First-principles data

When an ordered monolayer of the carboxylic acid C13H26O2 (R-COOH → RCOO* + H*, R = dodecyl, H* on a surface anion) on bare rutile SnO2(110) (3.11 molecules per nm², 2 per cell) is calculated with rev-vdW-DF2 (remark: sensitive to the slab's thickness), the number of gauche defects in the chains is 0 per cell, the average number of bonds to the surface is 1.5 per molecule and the mean d(O_mol–Sn_surf) is 2.16 Å.

When an ordered monolayer of the thiol C4H10S (R-SH → RS* + H*, R = butyl, H* on a surface anion) on bare tetragonal SrTiO3(001), TiO2-ended (3.3 molecules per nm², 1 per cell) is calculated with rev-vdW-DF2, the number of gauche defects in the chains is 0 per cell, the average number of bonds to the surface is 1 per molecule and the S(molecule)–Ti(surface) bond length is 2.34 Å.

When an ordered monolayer of the alkyne C14H26 (R-C≡CH → RCC* + ½ H2, R = dodecyl) on uncoated NiAl(110) substrate (3.46 molecules per nm², 2 per cell) is calculated with rev-vdW-DF2, the number of gauche defects in the chains is 0 per cell, the average number of bonds to the surface is 5.5 per molecule, the mean d(C_mol–Al_surf) is 2.17 Å and the mean d(C_mol–Ni_surf) is 2.07 Å.

When an ordered monolayer of the phosphonic acid C12H27O3P (R-PO(OH)2 → RPO3H* + ½ H2, R = dodecyl) on bare Al(111) surface (3.63 molecules per nm², 1 per cell) is calculated with rev-vdW-DF2, the number of gauche defects in the chains is 0 per cell, the average number of bonds to the surface is 2 per molecule and the mean d(O_mol–Al_surf) is 1.94 Å.

When an ordered monolayer of the phosphonic acid C8H19O3P (R-PO(OH)2 → RPO3H* + ½ H2, R = octyl) on bare Ti(0001) (4.49 molecules per nm², 1 per cell) is calculated with rev-vdW-DF2 (remark: r2SCAN+rVV10's magnetism here may be an artefact; without spin, though the layer may be magnetic), the number of gauche defects in the chains is 0 per cell, the average number of bonds to the surface is 4 per molecule and the mean d(O_mol–Ti_surf) is 2.18 Å.

We ran rev-vdW-DF2 on an ordered monolayer of the sulfonic acid C18H38O3S (R-SO3H → RSO3* + ½ H2, R = octadecyl) on bare Rh(111) surface (4.02 molecules per nm², 1 per cell) and found that its number of gauche defects in the chains is 0 per cell, its average number of bonds to the surface is 3 per molecule and its mean d(O_mol–Rh_surf) is 2.22 Å.